Simulation summary

A neutral Pt vacancy (next to 10 Fe and 2 Mn) in MnFe8Pt3 (Cmmm) (24-atom cell) was studied in HSE12s (remark: not the ground state; doubtful: the run may have ended in a false, metastable or unconverged electronic or spin state), where its DOS within ~0.4 eV of E_F equals 0.273 states/eV per atom, its spin polarization ratio near the Fermi energy equals -30.80 %, its total spin moment per cell equals 61.72 Bohr magnetons and its maximum spin magnetic moment on a single atom equals 4.179 Bohr magnetons.

Within PBEsol+D3, Al2InB3P3Sb3 (P31m, trigonal) is found to have a theoretical VBM–CBM gap of 0.61 eV.

Within HSE, the point defect Li(Hf) in rocksalt hafnium mononitride (Fm-3m, cubic) (6.25% Li substitution) is found to have a DOS within ~0.4 eV of E_F of 0.241 states/eV per atom.

The point defect Sn(Sb) in Sr3SbBr3 (Pm-3m, cubic) (1/4 substitution) was studied in GGA-PBEsol (remark: doubtful: the moment doesn't fit the electron count, so bands are partly filled on this k-mesh), where its total spin moment per cell equals 0.775 Bohr magnetons and its maximum spin magnetic moment on a single atom equals 0.181 Bohr magnetons.